Simulation summary

Calculations on the (110) surface of SrCa3O4 (Pm-3m) with the study of adsorption in HSE06+D4 (starting from r2SCAN's structures) yield a ΔE_ads of F (HSE06-D4) of 0.201 eV.